BaTiBi₃ (space group P6₃/mmc) was studied in PET-OMAD-S (machine-learned potential), where its lowest zone-center optical phonon frequency (negative if imaginary) equals 13.06 cm^-1.

YFeF₆ (space group C2/m) was studied in SevenNet-0 (machine-learned potential), where its lowest zone-center optical phonon frequency (negative if imaginary) equals 66.38 cm^-1.

Within DFT-PBEsol, Ir3PtAl4 (space group P4/mmm) is found to have a lowest zone-center optical phonon frequency (negative if imaginary) of 49.63 cm^-1.

Within DFT-PBEsol, Sc₂NiGa (space group P4/mmm) is found to have a lowest zone-center optical phonon frequency (negative if imaginary) of 103.9 cm^-1.

SrCrMn₂F₈ (space group Cmmm) was studied in DFT-PBEsol (remark: not the ground state), where its lowest zone-center optical phonon frequency (negative if imaginary) equals 37.90 cm^-1.

ordered Sc₂In₀.₅Al₀.₅ (space group P6̄m2) was studied in DFT-PBEsol, where its lowest zone-center optical phonon frequency (negative if imaginary) equals 77.35 cm^-1.

Within Stillinger-Weber (force field), CdZn₃Se₂Te₂ (space group Cm) is found to have a lowest zone-center optical phonon frequency (negative if imaginary) of 71.08 cm^-1.

Within DFT-PBEsol, YCu₄Al₂ (space group I4/mmm) is found to have a lowest zone-center optical phonon frequency (negative if imaginary) of 114.4 cm^-1.